Calculated properties

G0W0@ωB97X-D3(BJ)//ωB97X-D3(BJ) gives gaseous MoO(Me-amd)2 (name: bis(N,N'-dimethylacetamidinato)oxomolybdenum) (remark: not checked against measurements) a vertical ionization energy from occupied level 1 (counted from the HOMO, degenerate levels as one) of 5.8 eV, a vertical ionization energy from occupied level 2 (counted from the HOMO, degenerate levels as one) of 7.8 eV, a vertical ionization energy from occupied level 3 (counted from the HOMO, degenerate levels as one) of 8.3 eV, a vertical ionization energy from occupied level 4 (counted from the HOMO, degenerate levels as one) of 9.7 eV, a vertical ionization energy from occupied level 5 (counted from the HOMO, degenerate levels as one) of 10.5 eV and a vertical ionization energy from occupied level 6 (counted from the HOMO, degenerate levels as one) of 10.8 eV.
HSE06 ΔSCF on r2SCAN geometries gives the complex formed by a Ga substitutional on In and a W substitutional on In in bixbyite indium(III) oxide (Ia-3) (charge +3, on the In site with 6 O at 2.13 to 2.23 Å, atom: O with 1 Ga at 2.05 Å, 1 W at 2.10 Å, 2 In at 2.30 to 2.35 Å and 1 O at 2.56 Å, 2.1 Å from the defect) (remark: such values missed their lab check) an O 1s XPS chemical shift relative to the defect-free host of 1.46 eV.
r2SCAN on HSE06 geometries gives Cd on Ga's site next to Cd on Ga's site in wurtzite GaN (P63mc) (charge -1, spin 1/2, about Cs symmetry, nucleus: Ga with 4 N at 1.90 to 1.96 Å, 3.09 Å from the atom with the most spin) (remark: the isotropic part lacks core polarization; in a test radical the isotropic part was over 25% off the all-electron value) a gallium-69 contact hyperfine constant of -17.3 MHz and a ⁶⁹Ga anisotropic hyperfine parameter b (A∥ = a + 2b) of -0.40 MHz.
ωB97M-V/C-PCM//B3LYP-D4 predicts that the aqueous cleavage of the Al-N bond of AlCl2(H2O)-NH2 (a cluster model of AlN) by HCl (3 further explicit waters, etchant at 1 mol/L, its parts already together, a path on which the metal first binds the new group) (remark: this method missed its lab check; the metal has fewer neighbors than in many solids, so may react far more easily than its film; the metal may hold too few waters; ωB97M-V's barriers on metals are below measured ones) has a Δ‡G at 25 °C (greatest increase from the reactants or any preceding local minimum) of 83.9 kJ mol⁻¹ and a log10(k_Eyring/s⁻¹) per bond at 25 °C with 1 mol/L pre-associated etchant of -1.9.